GLLB-SC run on SrSiN2 in Cmce finished: conduction-band effective mass = 0.44 m₀
r²SCAN+rVV10 run on 1T-SnSe2, ultrathin sheet, 2 monolayers finished: conduction-band effective mass = 0.31 m₀
r²SCAN run on MgSnGe4O6 in Pmm2 finished: conduction-band effective mass = 0.43 m₀
r²SCAN run on NaLaSn2O6 in I-42m finished: conduction-band effective mass = 0.33 m₀
LDA run on Pb2AlGa3O8 in P1 (remark: doubtful) finished: conduction-band effective mass = 1.09 m₀
r²SCAN run on Y2In2Al3GaO12 in R3 finished: conduction-band effective mass = 0.37 m₀
PBE+D3(BJ) run on BiSbSeTe2 in R3m, ultrathin sheet, 3 monolayers (remark: doubtful: the gap is so narrow that the bands may be inverted) finished: conduction-band effective mass = 0.14 m₀
vdW-DF2 run on Mg3ZnSn2Si2N8 in C2 finished: conduction-band effective mass = 0.25 m₀
PBE+D3(BJ) run on NbSeSBr2 in C2/m, ultrathin sheet, 2 monolayers finished: conduction-band effective mass = 1.20 m₀
PBE+D3(BJ) run on In2SeS in Cm, ultrathin sheet, 2 monolayers finished: conduction-band effective mass = 0.18 m₀
PBEsol run on Mg5ZnCdSe7 in Imm2 (remark: doubtful: the gap is so narrow that the bands may be inverted) finished: conduction-band effective mass = 0.36 m₀
r²SCAN run on Ga10AlInP10As2 in P1 finished: conduction-band effective mass = 0.26 m₀
rVV10 run on ScBiSb2Te6 in Cm, ultrathin sheet, layer number N = 1 (remark: doubtful) finished: conduction-band effective mass = 0.16 m₀
LDA run on GeBiSbTe4 in P21/m finished: conduction-band effective mass = 0.11 m₀
PBEsol run on Sn2SeO3 in R-3m finished: conduction-band effective mass = 0.26 m₀
PBEsol run on HfZr2GeO8 in Pmmm finished: conduction-band effective mass = 0.37 m₀
mBJ run on Na5Li3O4 in P-43m finished: conduction-band effective mass = 0.60 m₀
LDA run on ScInO3 in R-3 finished: conduction-band effective mass = 0.43 m₀
LDA (VWN) run on MoSSe in P6_3mc, ultrathin sheet, 2 monolayers (remark: doubtful) finished: conduction-band effective mass = 0.70 m₀
PBE+D3(BJ) run on HfTiBr8 in P2 (remark: doubtful) finished: conduction-band effective mass = 3.36 m₀
r²SCAN+rVV10 run on Bi4Sb2STe8 in C2/m finished: conduction-band effective mass = 0.12 m₀
RPBE run on ilmenite NaSbO3 in R-3 finished: conduction-band effective mass = 0.41 m₀
rSCAN run on RbCdBr3 in Pm-3m finished: conduction-band effective mass = 0.17 m₀
PBE run on Li2GeWO6 in R-3 finished: conduction-band effective mass = 0.84 m₀